First-principles data

crystal & case & method & remark & result \\
\hline
gas-phase ion-pair formation e⁻ + GaMe(iPr) → GaMe⁺ + iPr⁻ + e⁻ & - & ωB97M-V//ωB97X-D3(BJ) & not checked against measurements & E_th (thermochemical, 0 K) 9.07 eV \\
low-density amorphous InGaZnO4 (4.75 g/cm³) & O atom (bonded to 2 In, 1 Ga and 1 Zn at 1.87 to 2.46 Å), quenched, defect-free, sample ID 3 & r²SCAN with semicore states & such values missed their lab check; a learned potential made the glass & oxygen-17 quadrupolar coupling C_Q 4.01 MHz \\